{"formula": "Cd5Zn2Se7", "sg": "R3m", "case": "Bi substituting for Se (site 3 of 7), 1 in 21", "xc": "PBEsol", "remark": "doubtful: the moment doesn't fit the electron count, so bands are partly filled on this k-mesh", "net spin magnetic moment per cell [μ_B]": 0.750, "maximum site-projected spin moment [μ_B]": 0.145}
{"formula": "altaite (lead monotelluride)", "case": "substitutional Re on the Pb site, x_Re = 3.7%", "xc": "r2SCAN+rVV10", "remark": "doubtful: the moment doesn't fit the electron count, so bands are partly filled on this k-mesh", "net spin magnetic moment per cell [μ_B]": 1.477, "maximum site-projected spin moment [μ_B]": 1.102}
{"formula": "SrGa2B2O7", "sg": "R32", "case": "Ge substituting for Ga, 12.5% Ge", "xc": "PBEsol", "net spin magnetic moment per cell [μ_B]": 1, "maximum site-projected spin moment [μ_B]": 0.148}
{"formula": "tetragonal zirconium(IV) oxide", "case": "substitutional Ag on the Zr site, x_Ag = 6.25%", "xc": "SCAN+rVV10", "net spin magnetic moment per cell [μ_B]": 1, "maximum site-projected spin moment [μ_B]": 0.312}
{"formula": "Ga₃Al₄BN₈", "sg": "Cm", "case": "neutral Al-site vacancy (site 3 of 3), calculated in a cell of 32 atoms", "xc": "r2SCAN+D3(BJ)", "remark": "doubtful: the cell, or its vacuum, may be too small for this result", "net spin magnetic moment per cell [μ_B]": 1, "maximum site-projected spin moment [μ_B]": 0.400}
{"formula": "delafossite silver indium oxide", "case": "substitutional Fe on the In site, 1-in-7 replacement", "xc": "PBEsol", "net spin magnetic moment per cell [μ_B]": 1.073, "maximum site-projected spin moment [μ_B]": 1.068}
{"formula": "In₃PAsSb", "sg": "P4̄m2", "case": "neutral P-site vacancy (site 1 of 2), calculated in a cell of 24 atoms", "xc": "r2SCAN", "remark": "doubtful", "net spin magnetic moment per cell [μ_B]": 0.333, "maximum site-projected spin moment [μ_B]": 0.029}
{"formula": "La2W2O9", "sg": "P-1", "case": "Ag substituting for W (5-fold site), 1 in 4", "xc": "mTASK", "net spin magnetic moment per cell [μ_B]": 1, "maximum site-projected spin moment [μ_B]": 0.777}
{"formula": "WMoVSe₆", "case": "neutral Se-site vacancy (next to 1 V and 2 W) in a sheet, calculated in a cell of 27 atoms", "xc": "r2SCAN", "net spin magnetic moment per cell [μ_B]": 2.999, "maximum site-projected spin moment [μ_B]": 1.454}
{"formula": "SnGe₃O₈", "sg": "Cmmm", "case": "substitutional N on the O site (site 1 of 3), 1-in-16 replacement", "xc": "PBEsol", "net spin magnetic moment per cell [μ_B]": 1, "maximum site-projected spin moment [μ_B]": 0.290}
{"formula": "Mg₃Cd₃S₅Se", "sg": "Pm", "case": "neutral Cd-site vacancy (next to 3 S and 1 Se), calculated in a cell of 24 atoms", "xc": "SCAN", "remark": "doubtful: the moment doesn't fit the electron count, so bands are partly filled on this k-mesh", "net spin magnetic moment per cell [μ_B]": 1.895, "maximum site-projected spin moment [μ_B]": 0.393}
{"formula": "hafnium(IV) oxide", "sg": "P4₂/nmc", "case": "substitutional Gd on the Hf site, 1-in-8 replacement", "xc": "PBEsol", "net spin magnetic moment per cell [μ_B]": 6, "maximum site-projected spin moment [μ_B]": 6.680}